Simulation summary

Al1 Cu2 Zr1 (Fm-3m), fixed ZrPd<sub>2</sub>Al cell | GGA-PBEsol | theoretical band gap 0.00 eV
B1 barium monotelluride, under biaxial strain of +1% in the (001) plane | r²SCAN | theoretical direct band gap 2.372 eV